Calculated properties

Compound  Symmetry  System  Method  Remark  Result
Cu2Nb8O21  C2/m  -  DFT (r2SCAN)  -  square root of the per-axis mean-square displacement (MSD) of Cu at 298 K 0.139 Å; square root of the per-axis mean-square displacement (MSD) of Nb at 298 K 0.056 Å; square root of the per-axis mean-square displacement (MSD) of O at 298 K 0.080 Å
MgHg3Se4  P-43m  negative charge carriers (e⁻)  HSE06 + SOC  -  Seebeck coefficient S at T = 300 K and doping concentration 1e+18 cm⁻³ -166 μV K⁻¹; Seebeck coefficient S at T = 300 K and doping concentration 1e+19 cm⁻³ -53 μV K⁻¹
TmAl3(BO3)4  R32  -  DFT (r2SCAN)  -  elastic stiffness C11 430 GPa; elastic stiffness C12 212 GPa; elastic stiffness C13 98.3 GPa; elastic stiffness C33 285 GPa; elastic stiffness C44 76.2 GPa; elastic stiffness C14 26.1 GPa
vanadium dioxyfluoride (VO2F)  Pnma  at 600 K  r²SCAN+rVV10  -  lattice thermal conductivity 2.5 W/m-K; isotope-pure lattice thermal conductivity (LTC) 2.5 W/m-K; polycrystalline lattice thermal conductivity (100 nm grain size) 2.4 W/m-K; lattice contribution to the thermal diffusivity 0.79 mm²/s; isochoric heat capacity per unit volume 3.18 MJ/(m³ K); heat-capacity-weighted phonon–phonon linewidth in per cent of frequency 5.8
Sc6IrO12  R-3  at 300 K  DFT (r2SCAN)  -  lattice thermal conductivity 6.5 W/m-K; isotope-pure lattice thermal conductivity (LTC) 6.5 W/m-K; polycrystalline lattice thermal conductivity (100 nm grain size) 4.4 W/m-K; lattice contribution to the thermal diffusivity 2.4 mm²/s; isochoric heat capacity per unit volume 2.77 MJ/(m³ K); heat-capacity-weighted phonon–phonon linewidth in per cent of frequency 2.2
double perovskite Ca3OsO6  -  -  DFT (r2SCAN)  -  cohesive energy with SOC 5.62 eV per atom
LaSnSbO6  P312  -  hybrid DFT (HSE06)  -  ε_inf 3.52; index of refraction (n) 1.88; refractive index anisotropy (Δn) 0.080; below-bandgap Fresnel reflectance 0.093; electronic polarizability 14.0 Å³ per formula unit
SrCuScSe2S  Cmcm  negative charge carriers (e⁻)  r²SCAN + SOC  The undoped crystal's own electrons and holes change the coefficient by 10 μV/K or more up to 10¹⁸ per cm³ at 900 K, and the second set's often at heavier doping and lower temperature too. Those values hang on the gap, and on giving electrons and holes the same relaxation time. r2SCAN usually makes a gap too narrow. HSE06 gives these bands a gap of 1.57 eV  peak thermoelectric power factor per relaxation time at 300 K 3.9 ×10¹⁰ W/(m K² s); peak thermoelectric power factor per relaxation time at 600 K 12 ×10¹⁰ W/(m K² s); peak thermoelectric power factor per relaxation time at 900 K 23 ×10¹⁰ W/(m K² s)
CdGa4As4Se  R3m  -  r²SCAN + SOC  The undoped crystal's own electrons and holes change the coefficient by 10 μV/K or more up to 10¹⁸ per cm³ at 900 K, and the second set's often at heavier doping and lower temperature too. Those values hang on the gap, and on giving electrons and holes the same relaxation time. r2SCAN usually makes a gap too narrow. HSE06 gives these bands a gap of 1.04 eV  Seebeck tensor component Saa at 600 K without doping -412 μV K⁻¹; Seebeck tensor component Saa at 900 K without doping -291 μV K⁻¹; intrinsic Seebeck coefficient along the c axis at 600 K -549 μV K⁻¹; intrinsic Seebeck coefficient along the c axis at 900 K -360 μV K⁻¹
Cd2SnSiAs4  I-4  hole carriers  r²SCAN + SOC  The undoped crystal's own electrons and holes change the coefficient by 10 μV/K or more up to 10¹⁸ per cm³ at 600 K and up to 10¹⁹ at 900 K, and the second set's often at heavier doping and lower temperature too. Those values hang on the gap, and on giving electrons and holes the same relaxation time. r2SCAN usually makes a gap too narrow. HSE06 gives these bands a gap of 0.89 eV  Seebeck coefficient S at T = 900 K and doping concentration 1e+18 cm⁻³ 35 μV K⁻¹; Seebeck coefficient S at T = 900 K and doping concentration 1e+19 cm⁻³ 450 μV K⁻¹; Seebeck coefficient S at T = 900 K and doping concentration 1e+20 cm⁻³ 282 μV K⁻¹; Seebeck coefficient S at T = 900 K and doping concentration 1e+21 cm⁻³ 125 μV K⁻¹
Cu2HgSiS4  Pmn2_1  -  DFT (r2SCAN)  signs depend on the cell's orientation  piezoelectric strain coefficient d15 13.0 pC/N; piezoelectric strain coefficient d24 4.9 pC/N; piezoelectric strain coefficient d31 1.9 pC/N; piezoelectric strain coefficient d32 3.6 pC/N; piezoelectric strain coefficient d33 -4.7 pC/N
Na2PtS2  Cmc2_1  negative charge carriers (e⁻)  HSE06 + SOC  -  Seebeck coefficient S at T = 900 K and doping concentration 1e+18 cm⁻³ -725 μV K⁻¹; Seebeck coefficient S at T = 900 K and doping concentration 1e+19 cm⁻³ -526 μV K⁻¹; Seebeck coefficient S at T = 900 K and doping concentration 1e+20 cm⁻³ -330 μV K⁻¹; Seebeck coefficient S at T = 900 K and doping concentration 1e+21 cm⁻³ -151 μV K⁻¹
monoclinic wolframite-type CuWO4  P2/c  at 600 K  DFT (r2SCAN)  -  median phonon mean free path for heat conduction 9.8 nm; median group velocity of heat-carrying phonons 2.6 km/s; median phonon lifetime (heat-carrying modes) 3.6 ps
Li3YBi2  P-3m1  negative charge carriers (e⁻)  r²SCAN + SOC  The undoped crystal's own electrons and holes change the coefficient by 10 μV/K or more up to 10²¹ per cm³ at 300 K, up to 10²¹ at 600 K and up to 10²¹ at 900 K, and the second set's often at heavier doping and lower temperature too. Those values hang on the overlap, and on giving electrons and holes the same relaxation time. r2SCAN can close a real gap. HSE06 gives these bands no gap  peak thermoelectric power factor per relaxation time at 300 K 10 ×10¹⁰ W/(m K² s); peak thermoelectric power factor per relaxation time at 600 K 30 ×10¹⁰ W/(m K² s); peak thermoelectric power factor per relaxation time at 900 K 47 ×10¹⁰ W/(m K² s)
4M-yttrium fluoroselenide  -  -  DFT (r2SCAN)  -  dimensionless Fröhlich hole–phonon coupling constant 2.16; binding energy E_pol of a hole polaron 80 meV; m_pol (holes) 1.0 m_0; mean polar LO phonon energy 36 meV
scandium metaphosphate (ScP3O9)  Cc  hole carriers  r²SCAN + SOC  The holes are so heavy that they may hop rather than move in bands, which the calculation assumes  Seebeck coefficient S at T = 300 K and doping concentration 1e+18 cm⁻³ 724 μV K⁻¹; Seebeck coefficient S at T = 300 K and doping concentration 1e+19 cm⁻³ 526 μV K⁻¹; Seebeck coefficient S at T = 300 K and doping concentration 1e+20 cm⁻³ 328 μV K⁻¹; Seebeck coefficient S at T = 300 K and doping concentration 1e+21 cm⁻³ 133 μV K⁻¹
La3AgSnS7  P6_3  at 300 K  DFT (r2SCAN)  -  a-axis κph within one 100 nm crystallite 0.94 W/m-K; grain-interior phonon thermal conductivity parallel to b at 100 nm grain size 0.94 W/m-K; single-grain lattice thermal conductivity κl (c axis, 100 nm grain) 1.6 W/m-K
BiVO(PO4)  P-1  at 300 K  r²SCAN+U  -  median phonon mean free path for heat conduction 61 nm; median group velocity of heat-carrying phonons 2.5 km/s; median phonon lifetime (heat-carrying modes) 23 ps
Al4SnS7  Pc  -  DFT (r2SCAN)  -  square root of the per-axis mean-square displacement (MSD) of Al at 298 K 0.104 Å; square root of the per-axis mean-square displacement (MSD) of Sn at 298 K 0.140 Å; square root of the per-axis mean-square displacement (MSD) of S at 298 K 0.115 Å
scandium oxysulfide (Sc2O2S)  P6_3/mmc  -  DFT (r2SCAN)  -  mean force-constant self-term for Sc 215 N/m; mean force-constant self-term for O 193 N/m; mean force-constant self-term for S 139 N/m
Th3N4  R-3m  at 300 K  DFT (r2SCAN)  -  lattice thermal conductivity 5.5 W/m-K; isotope-pure lattice thermal conductivity (LTC) 5.5 W/m-K; polycrystalline lattice thermal conductivity (100 nm grain size) 3.7 W/m-K; lattice contribution to the thermal diffusivity 2.7 mm²/s; isochoric heat capacity per unit volume 2.05 MJ/(m³ K); heat-capacity-weighted phonon–phonon linewidth in per cent of frequency 3.3
BaAgPS4  I-4  -  r²SCAN and r²SCAN+rVV10  -  n (E ⊥ c) 2.213; refractive index for light polarized along the c axis 2.000
BaAg2GeS4  I-42m  -  DFT (r2SCAN)  signs depend on the cell's orientation  ionic contribution to the Pockels coefficient r41 1.68 pm/V; ionic contribution to the Pockels coefficient r63 1.37 pm/V
BaPtZn3  Imma  Ba 3d5/2 core level  hybrid DFT (HSE06)  -  Fermi-referenced EB 776.17 eV
Cu2AsPO7  Cm  -  r²SCAN and HSE06  -  ωLO,max 1212 cm⁻¹
chalcopyrite InAlAs2  I-42d  at 300 K  r²SCAN+rVV10  -  a-axis phonon thermal conductivity κph 20 W/m-K; lattice thermal conductivity along [010] 20 W/m-K; κL,c 18 W/m-K
SnGeSiO6  P312  -  DFT (r2SCAN)  signs depend on the cell's orientation  EO coefficient r22 -0.08 pm/V; EO coefficient r41 -0.05 pm/V
shcherbinaite (vanadium(V) oxide)  -  -  r²SCAN+rVV10 and r²SCAN  -  mean polar LO phonon energy 88 meV
Ti4TaN4  I4/m  -  DFT (r2SCAN)  -  square root of the per-axis mean-square displacement (MSD) of Ti at 0 K 0.038 Å; square root of the per-axis mean-square displacement (MSD) of Ta at 0 K 0.027 Å; square root of the per-axis mean-square displacement (MSD) of N at 0 K 0.049 Å
La2SnO5  Pnma  holes  HSE06 + SOC  The holes are so heavy that they may hop rather than move in bands, which the calculation assumes  Seebeck coefficient S at T = 300 K and doping concentration 1e+18 cm⁻³ 748 μV K⁻¹; Seebeck coefficient S at T = 300 K and doping concentration 1e+19 cm⁻³ 550 μV K⁻¹; Seebeck coefficient S at T = 300 K and doping concentration 1e+20 cm⁻³ 351 μV K⁻¹; Seebeck coefficient S at T = 300 K and doping concentration 1e+21 cm⁻³ 150 μV K⁻¹
LaSn  Cmcm  -  PBEsol + SOC  -  phonon energy at 50% accumulation of the 77 K electrical resistivity 10 meV
orthorhombic Ca3AsN  -  -  DFT (r2SCAN)  -  square root of the per-axis mean-square displacement (MSD) of Ca at 298 K 0.108 Å; square root of the per-axis mean-square displacement (MSD) of As at 298 K 0.102 Å; square root of the per-axis mean-square displacement (MSD) of N at 298 K 0.079 Å